Relaxed structures from a DFT study of Mg on S's site in free-standing monolayer 2H-MoS2

They can include metastable forms and reference structures, such as a clean host or a free molecule. Learned potentials proposed many of the starting structures, and made any amorphous part.

A slab (MgMo36S71, charge +2), relaxed in HSE06:
108
Lattice="18.902 0 0 -9.451 16.3696 0 0 0 19" pbc="T T F"
S 0 1.811 7.521
S 3.152 1.836 7.559
S 6.298 1.828 7.616
S 9.451 1.825 7.623
S 12.604 1.828 7.616
S 15.75 1.836 7.559
S -1.598 4.545 7.577
S 1.598 4.545 7.577
S 7.878 4.55 7.628
S 11.025 4.55 7.629
S 4.731 4.553 7.626
S 14.171 4.553 7.626
S -3.162 7.261 7.626
S 0 7.268 7.614
S 3.163 7.262 7.625
S 6.306 7.273 7.63
S 9.451 7.274 7.631
S 12.596 7.273 7.63
S -4.733 9.996 7.623
S -1.58 9.994 7.615
S 1.58 9.994 7.615
S 4.734 9.997 7.623
S 7.879 9.998 7.626
S 11.023 9.998 7.626
S -6.312 12.727 7.614
S -3.156 12.727 7.611
S 0 12.728 7.611
S 3.156 12.727 7.611
S 6.313 12.727 7.614
S 9.451 12.723 7.617
S -7.908 15.451 7.57
S -4.731 15.459 7.601
S -1.577 15.463 7.61
S 1.577 15.463 7.61
S 4.732 15.459 7.601
S 7.908 15.451 7.57
Mo 0 0.038 9.095
Mo 3.112 0.017 9.121
Mo 15.79 0.017 9.121
Mo -1.542 2.708 9.064
Mo 1.543 2.708 9.064
Mo 0 5.42 9.138
Mo 6.29 0.004 9.155
Mo 9.451 0 9.162
Mo 12.612 0.004 9.155
Mo 4.707 2.728 9.16
Mo 7.871 2.729 9.173
Mo 11.031 2.729 9.173
Mo 14.195 2.728 9.16
Mo 3.153 5.44 9.176
Mo 15.749 5.44 9.176
Mo 6.304 5.455 9.18
Mo 9.451 5.456 9.181
Mo 12.599 5.455 9.18
Mo -1.579 8.172 9.165
Mo 1.579 8.172 9.165
Mo 4.729 8.179 9.178
Mo 7.877 8.184 9.18
Mo 11.025 8.184 9.18
Mo 14.174 8.179 9.178
Mo -3.154 10.909 9.164
Mo 0 10.905 9.159
Mo 3.155 10.909 9.164
Mo 6.307 10.915 9.171
Mo 9.451 10.913 9.174
Mo 12.595 10.915 9.171
Mo -4.737 13.643 9.155
Mo -1.579 13.641 9.156
Mo 1.58 13.641 9.156
Mo 4.737 13.643 9.155
Mo 7.888 13.652 9.16
Mo 11.015 13.652 9.16
S 3.072 1.807 10.672
S 6.284 1.813 10.711
S 9.451 1.813 10.717
S 12.619 1.813 10.711
S 15.83 1.807 10.672
S -1.537 4.497 10.706
S 1.538 4.497 10.706
S 4.732 4.537 10.721
S 7.877 4.542 10.728
S 11.025 4.542 10.728
S 14.171 4.537 10.721
S -3.149 7.268 10.72
S 0 7.251 10.697
S 3.149 7.268 10.72
S 6.303 7.275 10.73
S 9.451 7.275 10.731
S 12.6 7.275 10.73
S -4.727 10.007 10.719
S -1.575 9.998 10.709
S 1.575 9.998 10.709
S 4.728 10.007 10.718
S 7.876 10.007 10.726
S 11.026 10.007 10.726
S -6.308 12.745 10.71
S -3.157 12.736 10.705
S 0 12.731 10.703
S 3.157 12.736 10.705
S 6.308 12.744 10.71
S 9.451 12.738 10.715
S -7.908 15.518 10.673
S -4.757 15.473 10.685
S -1.583 15.46 10.704
S 1.584 15.46 10.704
S 4.757 15.473 10.685
S 7.909 15.518 10.673
Mg 0.001 2.605 11.479

A slab (MgMo36S71, charge +2), relaxed in HSE06:
108
Lattice="18.902 0 0 -9.451 16.3696 0 0 0 19" pbc="T T F"
S -0.006 1.822 7.522
S 3.161 1.838 7.577
S 6.297 1.835 7.624
S 9.452 1.828 7.623
S 12.606 1.83 7.614
S 15.762 1.851 7.571
S -1.598 4.522 7.571
S 1.592 4.538 7.558
S 4.735 4.547 7.623
S 14.172 4.55 7.618
S 7.88 4.551 7.627
S 11.026 4.551 7.625
S -3.158 7.265 7.614
S -0.003 7.269 7.6
S 3.159 7.267 7.613
S 6.307 7.274 7.624
S 9.453 7.274 7.629
S 12.598 7.273 7.625
S -4.733 9.998 7.623
S -1.581 9.999 7.61
S 1.578 9.999 7.609
S 4.733 9.999 7.619
S 7.88 9.999 7.624
S 11.025 9.998 7.627
S -6.316 12.727 7.624
S -3.159 12.73 7.614
S -0.002 12.733 7.61
S 3.155 12.731 7.608
S 6.312 12.729 7.612
S 9.456 12.723 7.623
S -7.887 15.441 7.577
S -4.73 15.463 7.613
S -1.578 15.468 7.614
S 1.576 15.467 7.61
S 4.73 15.466 7.6
S 7.892 15.45 7.558
Mo 0.001 0.038 9.064
Mo 3.121 0.017 9.137
Mo 15.788 0.023 9.121
Mo -1.541 2.708 9.097
Mo 1.543 2.709 9.064
Mo -0.002 5.413 9.121
Mo 6.293 0.009 9.164
Mo 9.452 0.004 9.164
Mo 12.611 0.008 9.155
Mo 4.715 2.738 9.174
Mo 7.875 2.732 9.176
Mo 11.033 2.731 9.171
Mo 14.194 2.732 9.161
Mo 3.143 5.439 9.157
Mo 15.758 5.44 9.161
Mo 6.303 5.458 9.177
Mo 9.453 5.457 9.178
Mo 12.603 5.455 9.175
Mo -1.577 8.173 9.155
Mo 1.576 8.172 9.153
Mo 4.726 8.179 9.169
Mo 7.877 8.184 9.176
Mo 11.027 8.183 9.178
Mo 14.177 8.177 9.171
Mo -3.153 10.91 9.164
Mo 0 10.908 9.156
Mo 3.153 10.911 9.159
Mo 6.306 10.916 9.169
Mo 9.451 10.91 9.177
Mo 12.597 10.912 9.176
Mo -4.737 13.644 9.164
Mo -1.58 13.644 9.159
Mo 1.579 13.644 9.156
Mo 4.737 13.647 9.153
Mo 11.012 13.646 9.174
Mo 7.887 13.656 9.157
S 3.091 1.81 10.705
S 6.296 1.821 10.718
S 9.457 1.818 10.718
S 12.618 1.817 10.711
S 15.821 1.816 10.674
S -1.538 4.488 10.674
S 1.53 4.485 10.67
S 7.878 4.548 10.728
S 11.031 4.545 10.725
S 14.184 4.543 10.717
S 4.722 4.557 10.718
S -0.001 7.24 10.684
S -3.141 7.262 10.711
S 3.14 7.262 10.708
S 6.299 7.278 10.724
S 9.452 7.275 10.728
S 12.605 7.272 10.725
S -4.722 9.999 10.718
S -1.572 9.995 10.705
S 1.574 9.995 10.702
S 4.724 10.005 10.713
S 7.873 10.004 10.724
S 11.026 10.001 10.728
S -6.304 12.735 10.718
S -3.154 12.734 10.709
S 0.001 12.731 10.702
S 3.157 12.737 10.702
S 6.307 12.747 10.708
S 9.441 12.73 10.718
S -7.898 15.516 10.705
S -4.745 15.471 10.697
S -1.578 15.462 10.709
S 1.585 15.462 10.705
S 4.755 15.479 10.684
S 7.907 15.531 10.67
Mg 0.693 1.42 11.478

A slab (MgMo36S71, charge +1, net moment 1 μB), relaxed in HSE06:
108
Lattice="18.902 0 0 -9.451 16.3696 0 0 0 19" pbc="T T F"
S 0 1.818 7.61
S 3.193 1.805 7.624
S 15.711 1.806 7.626
S 6.314 1.814 7.699
S 9.451 1.814 7.711
S 12.588 1.815 7.7
S 7.881 4.548 7.719
S 11.022 4.549 7.719
S -1.588 4.565 7.66
S 1.588 4.568 7.657
S 4.736 4.552 7.709
S 14.167 4.552 7.711
S -3.162 7.264 7.724
S 0 7.269 7.715
S 3.162 7.265 7.723
S 6.308 7.278 7.73
S 9.452 7.279 7.734
S 12.595 7.278 7.731
S -4.735 9.998 7.734
S -1.58 9.991 7.724
S 1.58 9.991 7.723
S 4.736 9.998 7.733
S 7.881 10.004 7.739
S 11.021 10.004 7.739
S -6.317 12.729 7.728
S -3.155 12.717 7.719
S 0 12.716 7.717
S 3.154 12.717 7.718
S 6.317 12.729 7.727
S 9.451 12.73 7.735
S -4.721 15.441 7.697
S -1.573 15.447 7.707
S 1.572 15.447 7.706
S 4.721 15.441 7.696
S -7.908 15.455 7.684
S 7.908 15.454 7.683
Mo 1.607 2.69 9.118
Mo 17.297 2.686 9.122
Mo 3.133 0.007 9.215
Mo 15.768 0.007 9.215
Mo -0.002 0.068 9.205
Mo 4.725 2.718 9.236
Mo 14.178 2.718 9.237
Mo 0 5.422 9.23
Mo -3.152 16.365 9.247
Mo 3.152 16.365 9.247
Mo 7.876 2.722 9.26
Mo 11.026 2.722 9.26
Mo 3.154 5.435 9.256
Mo 15.749 5.434 9.258
Mo 6.305 5.451 9.269
Mo 9.451 5.453 9.273
Mo 12.598 5.451 9.27
Mo -1.578 8.166 9.268
Mo 1.578 8.167 9.267
Mo 4.729 8.176 9.279
Mo 7.878 8.184 9.285
Mo 11.025 8.184 9.285
Mo 14.174 8.176 9.281
Mo -3.153 10.904 9.274
Mo 0 10.899 9.269
Mo 3.153 10.904 9.273
Mo 6.307 10.916 9.283
Mo 9.451 10.917 9.29
Mo 12.595 10.916 9.284
Mo -4.731 13.637 9.262
Mo -1.577 13.632 9.261
Mo 1.577 13.632 9.26
Mo 4.731 13.637 9.261
Mo -7.888 13.66 9.275
Mo 7.888 13.66 9.274
Mo 0 16.361 9.256
S 3.104 1.803 10.759
S 6.291 1.81 10.796
S 9.451 1.808 10.806
S 12.611 1.809 10.797
S 15.798 1.801 10.761
S -1.544 4.461 10.781
S 1.546 4.463 10.78
S 4.729 4.525 10.8
S 7.876 4.535 10.816
S 11.026 4.535 10.817
S 14.174 4.525 10.801
S 0 7.238 10.797
S -3.148 7.25 10.816
S 3.148 7.251 10.815
S 6.301 7.265 10.827
S 9.451 7.268 10.83
S 12.601 7.265 10.828
S -4.726 10 10.827
S -1.575 9.988 10.817
S 1.575 9.988 10.817
S 4.727 10 10.825
S 7.876 10.004 10.836
S 11.026 10.004 10.836
S -6.306 12.749 10.821
S -3.153 12.731 10.813
S 0 12.725 10.809
S 3.153 12.731 10.812
S 6.306 12.749 10.82
S 9.451 12.748 10.831
S -7.901 15.542 10.78
S -4.745 15.47 10.784
S -1.58 15.456 10.802
S 1.58 15.456 10.801
S 4.744 15.47 10.783
S 7.899 15.541 10.78
Mg 0.006 2.429 11.39

A slab (MgMo36S71, charge +1, net moment 1 μB), relaxed in HSE06:
108
Lattice="18.902 0 0 -9.451 16.3696 0 0 0 19" pbc="T T F"
S 0.006 1.815 7.61
S 1.592 4.587 7.626
S 7.851 15.426 7.627
S 3.182 1.815 7.661
S 6.305 1.831 7.729
S 9.457 1.827 7.738
S 12.612 1.831 7.73
S 15.769 1.845 7.683
S -1.589 4.518 7.683
S 4.743 4.549 7.715
S 7.888 4.548 7.737
S 11.035 4.548 7.744
S 14.181 4.545 7.737
S -3.156 7.26 7.73
S -0.007 7.286 7.698
S 3.161 7.286 7.703
S 6.312 7.274 7.726
S 9.461 7.27 7.741
S 12.605 7.267 7.744
S -4.73 9.995 7.739
S -1.584 10.005 7.722
S 1.572 10.009 7.71
S 4.729 10.002 7.716
S 7.882 9.995 7.726
S 11.031 9.993 7.737
S -6.309 12.723 7.729
S -3.158 12.73 7.729
S -0.008 12.736 7.721
S 3.144 12.732 7.71
S 6.297 12.718 7.703
S 9.458 12.716 7.715
S -7.858 15.435 7.662
S -4.724 15.459 7.719
S -1.578 15.467 7.728
S 1.57 15.467 7.721
S 4.713 15.461 7.698
Mo 1.564 2.77 9.12
Mo 9.408 16.36 9.122
Mo 3.128 0.013 9.233
Mo 15.773 0.007 9.215
Mo -1.51 2.69 9.205
Mo 0.005 5.434 9.215
Mo 3.147 5.457 9.239
Mo 1.577 8.182 9.25
Mo 4.729 13.641 9.25
Mo 7.874 13.644 9.239
Mo 6.293 0.008 9.273
Mo 9.451 0.003 9.278
Mo 12.607 0.003 9.263
Mo 4.714 2.738 9.261
Mo 7.876 2.731 9.286
Mo 11.038 2.729 9.287
Mo 14.206 2.725 9.275
Mo -3.133 5.432 9.275
Mo 6.304 5.459 9.276
Mo 9.457 5.455 9.291
Mo 12.612 5.45 9.293
Mo -4.72 8.174 9.288
Mo -1.575 8.178 9.264
Mo 4.727 8.184 9.265
Mo 7.88 8.183 9.281
Mo 11.031 8.18 9.291
Mo -3.153 10.911 9.278
Mo -0.002 10.912 9.264
Mo 3.15 10.913 9.26
Mo 6.302 10.912 9.265
Mo 9.451 10.909 9.276
Mo 12.599 10.912 9.286
Mo -4.736 13.644 9.273
Mo -1.581 13.645 9.273
Mo 1.575 13.644 9.264
Mo 11.012 13.647 9.262
S 3.066 1.83 10.782
S 6.284 1.825 10.821
S 9.456 1.817 10.831
S 12.627 1.811 10.823
S 15.841 1.795 10.779
S -1.51 4.481 10.779
S 1.543 4.51 10.761
S 7.873 4.549 10.834
S 11.034 4.542 10.84
S 14.198 4.534 10.832
S 4.713 4.556 10.805
S 0.005 7.249 10.785
S -3.131 7.257 10.823
S 3.143 7.266 10.8
S 6.296 7.278 10.823
S 9.451 7.275 10.837
S 12.61 7.271 10.841
S -4.722 10 10.831
S -1.571 9.997 10.816
S 1.575 9.997 10.805
S 4.723 10.005 10.811
S 7.871 10.006 10.823
S 11.023 10.005 10.834
S -6.315 12.744 10.821
S -3.157 12.736 10.822
S 0.001 12.731 10.814
S 3.156 12.735 10.805
S 6.304 12.743 10.8
S 9.436 12.739 10.806
S -7.928 15.529 10.783
S -4.752 15.475 10.802
S -1.582 15.464 10.822
S 1.583 15.459 10.816
S 4.751 15.469 10.785
S 7.891 15.506 10.762
Mg 0.537 1.513 11.39

A slab (MgMo36S71, net moment 2 μB), relaxed in HSE06:
108
Lattice="18.902 0 0 -9.451 16.3696 0 0 0 19" pbc="T T F"
S 0 1.824 7.684
S 3.189 1.814 7.717
S 15.713 1.814 7.716
S -1.585 4.593 7.717
S 1.585 4.592 7.717
S -7.847 15.438 7.717
S 7.847 15.438 7.716
S 6.31 1.828 7.792
S 9.451 1.828 7.805
S 12.592 1.828 7.791
S 4.733 4.557 7.791
S 7.879 4.555 7.808
S 11.024 4.555 7.807
S 14.169 4.557 7.79
S -3.158 7.288 7.792
S 0 7.3 7.778
S 3.158 7.287 7.792
S 6.304 7.283 7.808
S 9.451 7.281 7.813
S 12.599 7.283 7.807
S -4.728 10.008 7.805
S -1.577 10.014 7.797
S 1.577 10.014 7.797
S 4.728 10.008 7.805
S 7.876 10.006 7.807
S 11.026 10.006 7.807
S -6.299 12.728 7.792
S -3.147 12.733 7.796
S 0 12.738 7.799
S 3.147 12.733 7.796
S 6.299 12.728 7.791
S 9.451 12.729 7.79
S -4.709 15.457 7.778
S -1.57 15.465 7.797
S 1.57 15.465 7.796
S 4.709 15.457 7.777
Mo 1.587 2.741 9.2
Mo 17.315 2.741 9.199
Mo 9.451 16.361 9.199
Mo 3.142 0.011 9.291
Mo 6.301 0.007 9.336
Mo 9.451 0.006 9.349
Mo 12.602 0.007 9.336
Mo 15.76 0.011 9.291
Mo 4.717 2.731 9.323
Mo 14.186 2.731 9.323
Mo -3.143 5.456 9.323
Mo 0 5.453 9.292
Mo 3.143 5.456 9.323
Mo -1.576 8.19 9.337
Mo 1.576 8.19 9.337
Mo -3.15 10.919 9.349
Mo 0 10.918 9.346
Mo 3.15 10.919 9.349
Mo -4.726 13.647 9.336
Mo -1.576 13.648 9.346
Mo 1.576 13.648 9.346
Mo 4.727 13.647 9.336
Mo -7.877 13.657 9.323
Mo 7.878 13.657 9.322
Mo 7.873 2.734 9.352
Mo 11.029 2.734 9.352
Mo 6.299 5.461 9.351
Mo 9.451 5.462 9.359
Mo 12.603 5.461 9.351
Mo -4.724 8.188 9.352
Mo 4.724 8.188 9.352
Mo 7.876 8.191 9.359
Mo 11.027 8.191 9.359
Mo -6.302 10.921 9.352
Mo 6.302 10.921 9.352
Mo 9.451 10.921 9.35
S 3.077 1.82 10.838
S 15.825 1.82 10.837
S -1.535 4.492 10.837
S 1.535 4.492 10.838
S -7.908 15.531 10.837
S 7.908 15.531 10.837
S 6.281 1.823 10.886
S 9.451 1.823 10.898
S 12.621 1.823 10.885
S 4.709 4.543 10.878
S 14.193 4.543 10.878
S 7.871 4.55 10.903
S 11.032 4.55 10.902
S -3.139 7.265 10.885
S 0 7.258 10.865
S 3.14 7.265 10.886
S 6.296 7.278 10.903
S 9.451 7.281 10.907
S 12.607 7.278 10.902
S -4.724 10.01 10.898
S -1.574 10.004 10.892
S 1.574 10.004 10.892
S 4.724 10.011 10.898
S 7.876 10.016 10.902
S 11.026 10.016 10.902
S -3.154 12.742 10.892
S 0 12.738 10.893
S 3.155 12.742 10.892
S -6.309 12.755 10.885
S 6.309 12.755 10.885
S 9.451 12.757 10.877
S -4.745 15.477 10.864
S -1.581 15.468 10.892
S 1.581 15.468 10.892
S 4.746 15.477 10.864
Mg -0.001 1.817 11.316

A slab (MgMo36S71, charge +2), relaxed in rev-vdW-DF2:
108
Lattice="19.0201 0 0 -9.5101 16.4719 0 0 0 19" pbc="T T F"
S -0.005 1.833 7.51
S 1.602 4.571 7.548
S 7.938 15.544 7.548
S 3.182 1.848 7.564
S 6.337 1.846 7.617
S 9.511 1.839 7.617
S 12.685 1.843 7.609
S 15.859 1.861 7.565
S -1.607 4.552 7.566
S 4.765 4.576 7.614
S 7.93 4.579 7.62
S 11.095 4.579 7.619
S 14.261 4.578 7.613
S -3.178 7.311 7.61
S -0.003 7.315 7.596
S 3.178 7.314 7.605
S 6.346 7.32 7.617
S 9.513 7.319 7.621
S 12.677 7.319 7.619
S -4.762 10.061 7.618
S -1.591 10.062 7.607
S 1.587 10.062 7.604
S 4.762 10.062 7.612
S 7.929 10.061 7.616
S 11.095 10.06 7.62
S -6.355 12.806 7.617
S -3.179 12.81 7.611
S -0.003 12.813 7.606
S 3.175 12.811 7.603
S 6.35 12.808 7.605
S 9.515 12.803 7.614
S -7.935 15.538 7.565
S -4.76 15.559 7.608
S -1.589 15.565 7.61
S 1.585 15.564 7.606
S 4.758 15.562 7.595
Mo -0.001 0.035 9.073
Mo 3.136 0.019 9.149
Mo 15.888 0.024 9.133
Mo -1.547 2.723 9.111
Mo 1.554 2.729 9.072
Mo -0.002 5.446 9.134
Mo 6.331 0.01 9.179
Mo 9.51 0.005 9.179
Mo 12.689 0.009 9.17
Mo 11.102 2.749 9.186
Mo 14.283 2.748 9.176
Mo 4.743 2.754 9.185
Mo 7.924 2.75 9.19
Mo 3.162 5.474 9.169
Mo 6.343 5.493 9.189
Mo 9.513 5.491 9.192
Mo 12.682 5.49 9.189
Mo 15.857 5.474 9.177
Mo -1.588 8.224 9.171
Mo 1.586 8.223 9.168
Mo 4.756 8.23 9.182
Mo 7.927 8.235 9.189
Mo 11.096 8.233 9.192
Mo 14.265 8.228 9.187
Mo -3.174 10.978 9.18
Mo -0.001 10.976 9.171
Mo 3.173 10.98 9.174
Mo 6.346 10.983 9.182
Mo 9.51 10.977 9.189
Mo 12.675 10.98 9.19
Mo -4.768 13.729 9.179
Mo -1.591 13.73 9.175
Mo 1.589 13.73 9.171
Mo 4.767 13.732 9.167
Mo 7.936 13.741 9.169
Mo 11.082 13.733 9.185
S 3.109 1.824 10.734
S 12.696 1.829 10.746
S 15.921 1.828 10.708
S -1.547 4.514 10.708
S 1.541 4.512 10.702
S 4.752 4.585 10.748
S -3.161 7.307 10.747
S -0.001 7.283 10.72
S 3.161 7.307 10.742
S -1.582 10.057 10.741
S 1.584 10.057 10.738
S 4.754 10.067 10.747
S -3.175 12.814 10.744
S 0.001 12.811 10.738
S 3.177 12.817 10.737
S 6.348 12.826 10.741
S 9.5 12.81 10.748
S -7.95 15.614 10.735
S -4.779 15.571 10.731
S -1.59 15.56 10.744
S 1.594 15.559 10.74
S 4.787 15.576 10.719
S 7.958 15.626 10.701
S 6.333 1.834 10.752
S 9.515 1.83 10.753
S 7.927 4.578 10.761
S 11.099 4.574 10.76
S 14.272 4.572 10.751
S 6.339 7.323 10.757
S 9.511 7.321 10.762
S 12.683 7.318 10.76
S -4.753 10.062 10.754
S 7.922 10.066 10.757
S 11.094 10.063 10.761
S -6.347 12.816 10.752
Mg 0.654 1.454 11.49

A slab (MgMo36S71, charge +1, net moment 1 μB), relaxed in rev-vdW-DF2:
108
Lattice="19.0201 0 0 -9.5101 16.4719 0 0 0 19" pbc="T T F"
S 0 1.836 7.599
S 3.215 1.826 7.611
S 15.806 1.826 7.611
S -1.599 4.595 7.644
S 1.599 4.595 7.643
S 6.355 1.834 7.687
S 9.51 1.833 7.699
S 12.665 1.834 7.687
S 4.766 4.588 7.696
S 7.93 4.585 7.707
S 11.091 4.585 7.707
S 14.255 4.588 7.697
S -3.181 7.317 7.711
S 0 7.317 7.704
S 3.182 7.317 7.711
S 6.346 7.331 7.718
S 9.51 7.333 7.722
S 12.674 7.331 7.719
S -4.765 10.067 7.722
S -1.59 10.058 7.713
S 1.59 10.058 7.712
S 4.765 10.067 7.722
S 7.93 10.075 7.727
S 11.09 10.075 7.727
S -6.357 12.816 7.716
S -3.174 12.803 7.707
S 0 12.801 7.705
S 3.174 12.803 7.707
S 6.356 12.816 7.716
S 9.51 12.82 7.724
S -4.749 15.546 7.685
S 4.749 15.546 7.685
S -7.955 15.561 7.673
S -1.582 15.551 7.695
S 1.582 15.551 7.695
S 7.955 15.561 7.672
Mo 1.62 2.709 9.127
Mo 17.401 2.709 9.129
Mo 3.155 0.019 9.222
Mo 15.865 0.019 9.222
Mo 0 0.08 9.218
Mo 4.756 2.742 9.243
Mo 14.265 2.742 9.243
Mo 0 5.454 9.236
Mo 6.339 0.004 9.255
Mo 9.51 0 9.264
Mo 12.681 0.003 9.255
Mo 7.926 2.748 9.268
Mo 11.094 2.748 9.268
Mo 3.171 5.474 9.263
Mo 6.344 5.493 9.277
Mo 9.51 5.496 9.282
Mo 12.676 5.493 9.278
Mo 15.849 5.473 9.264
Mo -1.588 8.222 9.276
Mo 1.588 8.222 9.276
Mo 4.757 8.233 9.288
Mo 7.927 8.243 9.293
Mo 11.093 8.243 9.293
Mo 14.263 8.233 9.289
Mo -6.346 10.991 9.293
Mo -3.173 10.978 9.283
Mo 0 10.972 9.277
Mo 3.172 10.978 9.282
Mo 6.346 10.991 9.292
Mo 9.51 10.994 9.298
Mo -4.76 13.73 9.27
Mo -1.587 13.724 9.269
Mo 1.587 13.724 9.269
Mo 4.76 13.73 9.27
Mo -7.936 13.755 9.283
Mo 7.936 13.755 9.283
S 3.126 1.823 10.788
S 6.33 1.829 10.825
S 9.51 1.828 10.835
S 12.69 1.829 10.825
S 15.894 1.822 10.787
S -1.553 4.49 10.804
S 1.554 4.49 10.802
S 4.757 4.562 10.828
S 7.926 4.572 10.845
S 11.095 4.572 10.845
S 14.263 4.561 10.828
S -3.166 7.3 10.844
S 0 7.283 10.824
S 3.167 7.3 10.844
S -1.584 10.055 10.846
S 1.584 10.055 10.846
S -6.345 12.836 10.85
S -3.173 12.817 10.841
S 0 12.811 10.838
S 3.173 12.817 10.841
S 6.345 12.836 10.849
S -7.948 15.648 10.809
S -4.774 15.575 10.812
S -1.59 15.56 10.83
S 1.59 15.56 10.83
S 4.775 15.575 10.811
S 7.947 15.646 10.809
S 6.341 7.318 10.856
S 9.51 7.321 10.859
S 12.679 7.318 10.856
S -4.756 10.069 10.855
S 4.756 10.069 10.855
S 7.925 10.075 10.864
S 11.095 10.075 10.864
S 9.51 12.836 10.858
Mg 0.002 2.385 11.401

A slab (MgMo36S71, net moment 2 μB), relaxed in rev-vdW-DF2:
108
Lattice="19.0201 0 0 -9.5101 16.4719 0 0 0 19" pbc="T T F"
S 0 1.83 7.669
S 3.202 1.823 7.691
S 15.818 1.823 7.691
S -1.595 4.607 7.691
S 1.595 4.607 7.691
S 0 7.337 7.747
S -7.904 15.533 7.692
S -4.742 15.549 7.748
S 4.742 15.549 7.748
S 7.903 15.533 7.692
S 6.348 1.834 7.761
S 9.51 1.833 7.775
S 12.673 1.834 7.761
S 4.761 4.579 7.76
S 7.927 4.577 7.777
S 11.093 4.577 7.777
S 14.259 4.579 7.76
S -3.177 7.325 7.762
S 3.177 7.325 7.762
S 6.343 7.322 7.777
S 9.51 7.321 7.783
S 12.677 7.322 7.777
S -4.758 10.065 7.775
S -1.587 10.07 7.766
S 1.587 10.07 7.766
S 4.758 10.065 7.775
S 7.926 10.063 7.777
S 11.095 10.063 7.778
S -6.34 12.803 7.762
S -3.168 12.807 7.766
S 0 12.811 7.768
S 3.168 12.807 7.766
S 6.34 12.803 7.762
S 9.51 12.804 7.761
S -1.58 15.556 7.766
S 1.58 15.556 7.766
Mo 1.594 2.75 9.202
Mo 17.426 2.751 9.202
Mo 9.51 16.462 9.204
Mo 3.158 0.007 9.283
Mo 6.339 0.001 9.326
Mo 9.51 0 9.338
Mo 12.681 0.001 9.326
Mo 15.862 0.006 9.283
Mo 4.745 2.741 9.314
Mo 7.922 2.745 9.342
Mo 11.098 2.745 9.342
Mo 14.276 2.741 9.314
Mo -3.161 5.484 9.314
Mo 0 5.477 9.282
Mo 3.161 5.484 9.314
Mo 6.338 5.489 9.341
Mo 9.51 5.49 9.349
Mo 12.682 5.489 9.341
Mo -4.753 8.233 9.342
Mo -1.586 8.234 9.326
Mo 1.586 8.234 9.326
Mo 4.753 8.233 9.342
Mo 7.924 8.236 9.349
Mo 11.096 8.236 9.349
Mo -6.341 10.984 9.342
Mo -3.17 10.981 9.338
Mo 0 10.98 9.335
Mo 3.17 10.981 9.338
Mo 6.341 10.984 9.342
Mo 9.51 10.984 9.341
Mo -7.927 13.738 9.315
Mo -4.757 13.727 9.326
Mo -1.586 13.727 9.335
Mo 1.586 13.727 9.335
Mo 4.757 13.727 9.326
Mo 7.927 13.738 9.315
S 3.098 1.824 10.851
S 6.321 1.828 10.896
S 9.51 1.828 10.908
S 12.7 1.828 10.896
S 15.922 1.824 10.851
S -1.543 4.516 10.852
S 1.543 4.516 10.851
S 4.738 4.566 10.889
S 7.92 4.572 10.912
S 11.101 4.572 10.912
S 14.282 4.566 10.889
S -3.159 7.305 10.896
S 0 7.296 10.874
S 3.159 7.305 10.896
S 6.335 7.318 10.912
S 9.51 7.321 10.917
S 12.685 7.318 10.912
S -4.753 10.067 10.908
S -1.583 10.06 10.901
S 1.583 10.06 10.901
S 4.753 10.067 10.908
S 7.925 10.072 10.912
S 11.095 10.072 10.912
S -6.348 12.829 10.896
S -3.175 12.816 10.901
S 0 12.811 10.902
S 3.175 12.816 10.901
S 6.348 12.829 10.896
S 9.51 12.831 10.889
S -7.956 15.622 10.852
S -4.776 15.569 10.874
S -1.591 15.558 10.901
S 1.591 15.558 10.901
S 4.776 15.569 10.874
S 7.956 15.622 10.852
Mg 0.001 1.836 11.331
